Computed values

Y2Cu2Ga (C2/c), (010) surface, 10.8 Å film
functional: hybrid DFT (HSE06)
electronic DOS in a window of about ±0.2 eV centered on the Fermi energy: 0.566 states/eV per atom

LaScTiIr2 (I-4m2, #119), (100)-oriented surface, 6.4 Å film
functional: DFT (r2SCAN)
electronic DOS in a window of about ±0.2 eV centered on the Fermi energy: 0.780 states/eV per atom

Fe2Co2Pd, (101) film, about 11 Å thick (on the ordered crystal's own axes)
functional: DFT-LDA
electronic DOS in a window of about ±0.2 eV centered on the Fermi energy: 0.919 states/eV per atom
spin polarisation near the Fermi level: -48.10 %
largest local magnetic moment (spin contribution): 3.051 μ_B

BaSrPtGe (R3m, #160)
functional: hybrid DFT (HSE06)
electronic DOS in a window of about ±0.2 eV centered on the Fermi energy: 0.480 states/eV per atom
average band velocity magnitude at EF: 3.736 10⁵ m/s

Ta3VW4 (P4/mmm, #123), (110)-oriented surface, 4.5 Å film
functional: DFT (PBEsol)
remark: doubtful
electronic DOS in a window of about ±0.2 eV centered on the Fermi energy: 1.189 states/eV per atom

In2Cu2Sn (C2/c, #15), (001)-oriented surface, 5.7 Å film
functional: HSEsol
electronic DOS in a window of about ±0.2 eV centered on the Fermi energy: 0.345 states/eV per atom

Nb8Fe (Fmmm, #69)
functional: HSEsol
electronic DOS in a window of about ±0.2 eV centered on the Fermi energy: 0.796 states/eV per atom

CaY2Zn2 (P4/mbm, #127), (100)-oriented surface, 12.3 Å film
functional: HISS
electronic DOS in a window of about ±0.2 eV centered on the Fermi energy: 0.821 states/eV per atom

TiTaAl, film with its surfaces parallel to the (10-10) planes, about 8 Å thick, with Cd for the outermost Al
functional: DFT (PBEsol)
electronic DOS in a window of about ±0.2 eV centered on the Fermi energy: 0.974 states/eV per atom

Fe4CoPt2Ni (P4mm, #99), (110)-oriented surface, 5.7 Å film
functional: DFT (PBEsol)
electronic DOS in a window of about ±0.2 eV centered on the Fermi energy: 0.878 states/eV per atom
largest local magnetic moment (spin contribution): 3.173 μ_B

Y5Pd4In (P4/mmm, #123), (101)-oriented surface, 10.3 Å film
functional: DFT (r2SCAN)
electronic DOS in a window of about ±0.2 eV centered on the Fermi energy: 0.575 states/eV per atom

YZrAs (P4/nmm, #129)
functional: vdW-DF-cx
electronic DOS in a window of about ±0.2 eV centered on the Fermi energy: 0.929 states/eV per atom

Pd3Bi (Pmma), (100) surface, 11.7 Å film
functional: DFT (PBEsol)
electronic DOS in a window of about ±0.2 eV centered on the Fermi energy: 0.468 states/eV per atom

TiNiGe2 (P4/nmm, #129), (100)-oriented surface, 3.7 Å film
functional: DFT (r2SCAN)
electronic DOS in a window of about ±0.2 eV centered on the Fermi energy: 0.918 states/eV per atom

Ta2Nb (I4/mmm, #139), (100)-oriented surface, 6.6 Å film
functional: DFT (r2SCAN)
electronic DOS in a window of about ±0.2 eV centered on the Fermi energy: 1.198 states/eV per atom

Rh2Pd (P-3m1), (0001) surface, 19.8 Å film
functional: DFT (r2SCAN)
electronic DOS in a window of about ±0.2 eV centered on the Fermi energy: 1.739 states/eV per atom

TiNbC2 (P4/mmm, #123)
functional: DFT (r2SCAN)
electronic DOS in a window of about ±0.2 eV centered on the Fermi energy: 0.306 states/eV per atom
average band velocity magnitude at EF: 6.748 10⁵ m/s

PtNi6Zn2 (C2/m, #12), (100)-oriented surface, 15.1 Å film
functional: DFT (PBEsol)
electronic DOS in a window of about ±0.2 eV centered on the Fermi energy: 1.244 states/eV per atom
spin polarisation near the Fermi level: -58.63 %
largest local magnetic moment (spin contribution): 0.675 μ_B

dihafnium selenide, film with its surfaces parallel to the (0001) planes, about 12 Å thick, with Ti for the outermost Hf
functional: r2SCAN+SOC
electronic DOS in a window of about ±0.2 eV centered on the Fermi energy: 0.520 states/eV per atom
largest local magnetic moment (spin contribution): 0.710 μ_B
magnitude of the largest atomic orbital magnetic moment: 0.026 μ_B

AuCu5 (Cmmm, #65), (100)-oriented surface, 3.7 Å film
functional: DFT (r2SCAN)
electronic DOS in a window of about ±0.2 eV centered on the Fermi energy: 0.293 states/eV per atom

hcp Sn (P63/mmc)
functional: WC
electronic DOS in a window of about ±0.2 eV centered on the Fermi energy: 0.511 states/eV per atom
average band velocity magnitude at EF: 12.39 10⁵ m/s

TaV2N (C2/m, #12), (001)-oriented surface, 5.6 Å film
functional: DFT (PBEsol)
electronic DOS in a window of about ±0.2 eV centered on the Fermi energy: 0.970 states/eV per atom
spin polarisation near the Fermi level: -4.18 %

Sc3Ru2Ir (P-3m1), (10-10) surface, 7.8 Å film
functional: vdW-DF
electronic DOS in a window of about ±0.2 eV centered on the Fermi energy: 0.676 states/eV per atom

ZrAuAl2 (Cmcm)
functional: AM05
electronic DOS in a window of about ±0.2 eV centered on the Fermi energy: 0.634 states/eV per atom